According to r2SCAN meta-GGA, the (110) surface of AuZnGe (F-43m) (4.3 Å thin film) has a γ_surf of 0.85 J m⁻².

According to r2SCAN meta-GGA, a substitutional lithium impurity at the boron site in CuBS₂ (I-42d) (site fraction 1/10) has an energy of substitution of -0.46 eV.

According to r2SCAN+SOC, the (110) surface of PtGaGe (F-43m) (10.5 Å thin film) has a computed band gap of 0.00 eV.

According to DFT-LDA, the (101) surface of U₂BiN₂ (I4/mmm) (7.4 Å thin film) has a vacuum work function of 2.64 eV.

According to PBEsol+DMFT, a neutral vacancy on the nickel sublattice (next to 2 Co, 4 Ni and 6 Pt) in CoPt₄Ni₃ (C2/m) (supercell of 24 atoms) has a max. long-lived d moment (PM state) of 1.824 μB and a largest unscreened (instantaneous) d-shell local moment of 1.983 μB.

At the TM level, the (001) surface of Hf₂O (Pnnm) (7.9 Å thin film) (remark: doubtful: it includes the strain energy of another functional's geometry) shows a γ_surf of 2.31 J m⁻².

At the PBEsol+DMFT level, the (10-10) surface of TaCrAlC (P6₃mc) (5.1 Å thin film) shows a max. long-lived d moment (PM state) of 2.608 μB and a largest unscreened (instantaneous) d-shell local moment of 3.095 μB.

At the PET-OMat-S (machine-learned potential) level, Cu₄AlInS₆ (Cm) shows a bulk modulus of 73 GPa.

According to BLYP, the (001) surface of Cu₄MnSe₄ (I-42m) (22.2 Å thin film) has a computed band gap of 0.00 eV.

According to HISS, the (100) surface of Ti₂V₃Si₄ (P2₁/c) (12.1 Å thin film) has an average DOS within approximately ±0.2 eV of the Fermi level of 0.225 states/eV per atom.

According to DFT (PBEsol), PtPd₆Ag₂ (C2/m) has a bulk modulus of 189 GPa.

According to r2SCAN meta-GGA, Nb₃W₃PtAl (R3) has a volume per atom of 16.4 Å³/atom.

At the DFT (PBEsol) level, the (11-20) surface of Be₂Zn₃Se₅ (R3m) (3.8 Å thin film) shows a γ_surf of 0.34 J m⁻².

According to r2SCAN+D3(BJ)-ATM, the (100) surface of CsVSe₂ (C2/c) (10.5 Å thin film) has a vacuum work function of 3.31 eV.

According to HSE06 hybrid DFT, In2Al2GaAs4Sb (Imm2) has a density ρ of 4.919 g/cc, an average distance from each atom to its closest neighbor of 2.506 angstrom, a cell length a of 4.196 angstrom, a lattice constant b of 21.00 angstrom, a lattice parameter c of 5.935 angstrom and an average bond length from Ga to its 4 closest atoms of 2.550 angstrom.

According to SOGGA, the (11-20) surface of YZnAsO (R-3m) (5.9 Å thin film) (remark: doubtful: it includes the strain energy of another functional's geometry) has a γ_surf of 0.93 J m⁻².